When In2Ga2SeTe3 (space group Pmm2) (at 4.5 GPa) is calculated with r²SCAN, the N(E) within ~0.2 eV of E_F is 0.366 states/eV per atom.
We ran LDA on orthorhombic ZrTaSi₄ (space group #22) (constrained to the TiTaSi₄ lattice) and found that its N(E) within ~0.2 eV of E_F is 0.196 states/eV per atom.
We ran rVV10 on trigonal InAuSb₂ (space group #156) and found that its N(E) within ~0.2 eV of E_F is 0.596 states/eV per atom and its average Fermi velocity is 5.877 10⁵ m/s.
We ran r²SCAN on trigonal ordered Si₀.₅Ge₀.₂₅Sn₀.₂₅ (space group #156) ([112̄0] axis strained by +1.6%, remaining dimensions unchanged) and found that its N(E) within ~0.2 eV of E_F is 0.025 states/eV per atom.
We ran revPBE on hexagonal CsTiBr₃ (space group #194) (+1% strain applied along the [11̄00] axis) and found that its N(E) within ~0.2 eV of E_F is 0.777 states/eV per atom, its spin polarization near the Fermi level is 80.78 % and its highest spin magnetic moment among all atomic sites is 1.395 μ_B.
When La2CoO4 (space group I4/mmm) (-2.4% biaxial strain in the (001) plane) is calculated with GGA-PBEsol, the N(E) within ~0.2 eV of E_F is 0.351 states/eV per atom, the spin polarization near the Fermi level is -70.52 %, the highest spin magnetic moment among all atomic sites is 1.206 μ_B, the strain energy per atom is 13.80 meV atom⁻¹ and the avg. in-plane stress (+ = tension) is -7.855 GPa. In the lab, unstrained La2CoO4 (phase not stated) shows an ordered moment of 2.9 μB (single crystal, for Co, same in both magnetic phases, not corrected for zero-point reduction, neutron diffraction).
When rhombohedral TiNiSi₄ (space group #166) is calculated with GGA-PBEsol, the N(E) within ~0.2 eV of E_F is 0.343 states/eV per atom.
We ran PW91 on Fe2Co2Pd3Ni (space group P2/m) (+1.6% biaxial strain in the (001) plane) and found that its N(E) within ~0.2 eV of E_F is 0.941 states/eV per atom, its spin polarization near the Fermi level is -70.15 %, its highest spin magnetic moment among all atomic sites is 3.088 μ_B, its strain energy per atom is 7.593 meV atom⁻¹ and its avg. in-plane stress (+ = tension) is 5.392 GPa.